First-principles data

ordered Pd₂Ag₂Al₀.₅Ga₀.₅ [Cmmm] by PET-OMAD-S (machine-learned potential) => B0 138 GPa
Zr₄PdAg [I422] by PBEsol => B0 126 GPa
TaRu₂ [P6̄m2] by PET-OMAD-S (machine-learned potential) => B0 261 GPa
W₄Nb₇Mo [I4/mmm] by r2SCAN => B0 226 GPa
MgSc₂Pt₂ [Immm] by PET-OMat-S (machine-learned potential) => B0 110 GPa
SiSn [Pnnm] by r2SCAN => B0 64 GPa
ordered Zr₀.₅Ti₁.₅Ge [I4mm] by PET-MAD-S 1.6 (machine-learned potential) => B0 106 GPa
Co5SbTe2 [I4/mmm] by rVV10 => B0 55 GPa
ErCoSi [P4/nmm] by SevenNet-0 (machine-learned potential) => B0 70 GPa
Na₄HF₃ [Pm3̄m] by AFQMC => B0 43 GPa
BaSrInGaAl2 [Imm2] by PBEsol => B0 35 GPa
CdGaAsS [R3m] by LDA => B0 72 GPa